{"formula": "non-polar orthorhombic (Pbcn) ZrO2 with N on 3.12% of the anion sites and Cl on 3.12% of the anion sites", "case": "stress-free, Zr32O60N2Cl2 cell", "xc": "r²SCAN+rVV10", "average Bader charge per Zr atom [e]": 2.68, "average Bader charge per O atom [e]": -1.35, "average Bader charge per N atom [e]": -1.74, "average Bader charge per Cl atom [e]": -0.71}